1. Cr2O5 (space group Pmmn): HSE calculated least direct gap 3.13 eV
2. C<sub>20</sub>H<sub>14</sub>BN (space group #4): r2SCAN+rVV10 hole mass (along b) 5.7 m_e, hole mass (at 15° from the normal to the bc plane) 6.8 m_e, hole mass (at 15° from c) 14 m_e
3. C<sub>5</sub>H<sub>6</sub>ClNO<sub>4</sub>S<sub>2</sub> (space group #14): r2SCAN+rVV10 nearest neighbours (H–N) 1.03 Å, nearest neighbours (C–H) 1.09 Å, nearest neighbours (C–O) 1.19 Å, nearest neighbours (C–S) 1.76 Å, nearest neighbours (C–Cl) 1.78 Å
4. PdAu<sub>2</sub>Ga<sub>6</sub> (space group #71): r²SCAN states at the Fermi level per eV per atom of its element (Pd 4d) 0.16, states at the Fermi level per eV per atom of its element (Au 5d) 0.080, states at the Fermi level per eV per atom of its element (Ga 4s) 0.14, states at the Fermi level per eV per atom of its element (Ga 4p) 0.31
5. Na<sub>4</sub>RaBr<sub>6</sub> (space group #63): r2SCAN+rVV10 formation energy -1.97 eV/atom
6. La<sub>2</sub>MgPd<sub>4</sub>Ga<sub>3</sub> (space group #115): r²SCAN mean Bader basin volume (La) 22.6 Å³, mean Bader basin volume (Mg) 6.7 Å³, mean Bader basin volume (Pd) 24.1 Å³, mean Bader basin volume (Ga) 17.2 Å³
7. AlPSe4 (space group P222): r2SCAN+rVV10 mean Bader basin volume (Al) 6.2 Å³, mean Bader basin volume (P) 14.9 Å³, mean Bader basin volume (Se) 37.1 Å³
8. C6H6AgNO4 (space group P21/c): r2SCAN+rVV10 shifted to the HSE06 gap refractive index at 589 nm (at 28° from a) 1.62, refractive index at 589 nm (at 25° from c) 2.00, refractive index at 589 nm (along b) 2.18
9. Ba<sub>2</sub>Au<sub>4</sub>GaSn<sub>3</sub> (space group #115), Sn-119 Moessbauer spectrometry: r²SCAN mean isomer shift against CaSnO3 or SnO2 2.00 mm/s
10. Co<sub>6</sub>Ge<sub>5</sub> (space group #12): r²SCAN magnetic moment 0.24 μB/atom
11. KSr2RuO5 (space group Immm): r2SCAN shifted to the HSE06 gap refractive index at 589 nm (along a) 2.51, refractive index at 589 nm (along b) 2.21, refractive index at 589 nm (along c) 2.29
12. Li4RhH4 (space group I4/m): r²SCAN (remark: metallic, and in good metals electrons carry most of the heat) electronic thermal conductivity by Wiedemann Franz at 300 K 47 W/(m K), bulk over shear modulus 1.46, longitudinal sound speed 5.36 km/s, transverse sound speed 3.20 km/s, mean sound speed 3.55 km/s, Debye temperature 511 K, minimum lattice thermal conductivity 1.5 W/(m K)